Simulation summary

With HISS, we obtain for Au6Sn3Bi [Cmc21, orthorhombic] a computed band gap of 0.0 eV.
With r2SCAN+SOC, we obtain for Rb2PdN2O4Cl2 [Cmce, orthorhombic] a computed band gap of 2.2 eV.
Calculations on the KLuO2 (11-20) surface [P63/mmc, hexagonal] (film thickness 6.7 Å) with HSE06 yield a computed band gap of 3.1 eV.
Calculations on the Zr3Ni2Si4 (1 1 0) surface [C2/m, monoclinic] (film thickness 10.8 Å) with r2SCAN+rVV10 yield a computed band gap of 0.0 eV.
With HSEsol, we obtain for a (101) slab of Y3Rh2Sn (film thickness ~10 Å, plane indexed on the ordered lattice, Co replacing the outermost Rh atoms) a computed band gap of 0.0 eV.
Calculations on HfZrTi6Mn4 [I4/mmm] with HSE06 yield a computed band gap of 0.0 eV.
With HSE06, we obtain for PtCo2Rh3Al6 [Cmmm, orthorhombic] a computed band gap of 0.0 eV.
With HSE06, we obtain for a (110) slab of Ni4Zn (t_film ≈ 12 Å, surface ∥ parent {210}_cubic, outermost Ni → Cu) a computed band gap of 0.0 eV.
With PBEsol+DMFT, we obtain for CaRu2S5O [Cm, monoclinic] a computed band gap of 0.0 eV.
With r2SCAN, we obtain for the (11-20) surface of Zr3NbC2N2 [P-6m2] (6.3 Å film) a computed band gap of 0.0 eV.
Calculations on the (001) surface of TlAt [Fm-3m] (14.0 Å film) with PBEsol+SOC yield a computed band gap of 1.0 eV.
With HSE06, we obtain for the Hf4NbC5 (1 0 0) surface [I4/m, tetragonal] (film thickness 7.2 Å) a computed band gap of 0.0 eV.
With PBEsol, we obtain for the BeCd2SeTe2 (0 1 0) surface [Imm2, orthorhombic] (film thickness 8.5 Å) a computed band gap of 1.2 eV.
With TM, we obtain for Y2NiGe3 [P6/mmm, hexagonal] a computed band gap of 0.0 eV.
With GLLB-SC, we obtain for CdSiSb2 [I-42d] a computed band gap of 0.6 eV.
Calculations on the Ti6In2N (10-10) surface [P-3m1, trigonal] (film thickness 5.1 Å) with HSE12s yield a computed band gap of 0.0 eV.